compound	space group	case	theory	result
CoCuAl2	No. 225	cell parameters taken from RhCuAl2	PBE	mean distance to the nearest neighbour 2.604 Å; mean distance from the Co site to its 8 nearest neighbours 2.604 Å
Cd2ZnS3	P3m1	on the lattice of Cd2ZnSe3	PBE	mean distance to the nearest neighbour 2.565 Å; mean distance from the S site to its 4 nearest neighbours 2.615 Å
Ru2Si	No. 62	(100) in-plane biaxial strain of +2%, no out-of-plane cell relaxation	r2SCAN	mean distance to the nearest neighbour 2.480 Å; shortest distance from Ru to its first shell of neighbours 2.479 Å; longest distance from Ru to its first shell of neighbours 2.934 Å
NaInSTe	Pmm2	on the lattice of NaBiSTe	PBE	mean distance to the nearest neighbour 2.858 Å; mean distance from the In site to its first shell of neighbours 3.009 Å